First-principles data

Formula  Space group  Case  measured  Method  Remark  Result
trigonal Al$_2$WO$_6$  #162  substitutional Ge impurity at the Al site (Ge$_\text{Al}$)  -  the study of a defect in HSE06 (with r2SCAN's lattice and size correction)  -  E$_C$ − E$_D$ (HSE06) 0.63 eV; distance of the deepest charge transition level from the closer band edge, calculated with HSE06 0.63 eV
rhombohedral SrSn$_3$Se$_4$  #166  -  -  DFT (r2SCAN)  -  density 5.54 g/cm3; energy above the convex hull of competing phases 67 meV per atom; cohesion energy 3.58 eV atom⁻¹
trigonal Mg$_3$Nb$_6$O$_{11}$  #164  -  -  DFT (r2SCAN)  -  density 5.67 g/cm3; energy above the convex hull of competing phases -17 meV per atom; cohesion energy 6.42 eV atom⁻¹
trigonal Ag$_{18}$RuN$_6$Se$_5$O$_{18}$  #143  -  -  DFT (r2SCAN)  -  V/N 15 Å³ per atom
Sc2MoO6  P321  -  -  r2SCAN+rVV10  -  effective mass of electrons 1.98 m_e
tetragonal barium tin tetrafluoride  -  -  density 5.15 g/cm³ (tetragonal, X-ray density)  r2SCAN+rVV10  -  density 5.47 g/cm3; energy above the convex hull of competing phases -39 meV per atom; cohesion energy 4.90 eV atom⁻¹
orthorhombic GdNi$_2$Ga  #51  -  -  r2SCAN+rVV10  the magnetic order is undecided  maximum local moment m$_{max}$ 7.04 μ_B; magnetisation μ$_{0M}$ 1.30 T; magnitude of the spin polarisation of the Fermi-level density of states 17 %; E(lowest non-FM order) − E(FM) 0.0 meV per magnetic atom
orthorhombic Ag$_2$BiO$_3$  #34  neutral missing O atom (V$_\text{O}$)  -  DFT (r2SCAN)  -  net magnetic moment of the vacancy supercell relative to the pristine supercell 0.00 μ_B